{"formula": "LiZrCuAu3", "sg": "R3m, rhombohedral", "xc": "r2SCAN", "computed E_g [eV]": 0.00}
{"formula": "AuCuZn2 (100)", "sg": "Pmmn, orthorhombic", "case": "6.6 Å film", "xc": "PBEsol", "computed E_g [eV]": 0.00}
{"formula": "BaMgAg (100)", "sg": "I4/mmm, tetragonal", "case": "7.1 Å film", "xc": "HSE06", "computed E_g [eV]": 0.00}
{"formula": "HfZr3Ir4Ni4", "sg": "Cm, monoclinic", "xc": "r2SCAN-L", "computed E_g [eV]": 0.00}
{"formula": "AlGeS3", "sg": "P-31m, trigonal", "xc": "HSE06+D3", "computed E_g [eV]": 2.70}
{"formula": "MgLa2IrO6", "case": "thin (010)-oriented layer, about 8 Å thick, with Se for the outermost O", "xc": "HSE06", "computed E_g [eV]": 0.00}
{"formula": "Pb5SnS6", "sg": "P2/m", "case": "(110) surface, 7.2 Å film", "xc": "HSE06", "computed E_g [eV]": 1.55}
{"formula": "Al5P2AsSb2 (100)", "sg": "Imm2, orthorhombic", "case": "8.2 Å film", "xc": "HSE06", "computed E_g [eV]": 1.73}